DFT results

Within r2SCAN, the B_i-O_i defect pair in copper (#225) (108-site supercell, 4.26 Å apart, sharing no host neighbours, B beside 6 Cu, O beside 6 Cu) is found to have a change in the relaxation volume on pairing of -0.4 Å³, a largest displacement of a host atom of 0.23 Å, a Bader charge of B of -0.24 e, a shortest B-Cu distance of 1.93 Å, a Bader charge of O of -1.14 e and a shortest O-Cu distance of 1.97 Å.
The defect pair of copper and off-center fluorine, each replacing one aluminum atom, in aluminum (#225) (108-site supercell, 3.36 Å apart, on lattice sites 4.88 Å apart, sharing 2 host neighbours, F beside 3 Al) was studied in r2SCAN, where its change in the relaxation volume on pairing equals 0.7 Å³, its largest displacement of a host atom equals 0.17 Å, its Bader charge of Cu equals -0.86 e, its shortest Cu-Al distance equals 2.73 Å, its displacement of Cu off the lattice site equals 0.11 Å and its Bader charge of F equals -1.05 e.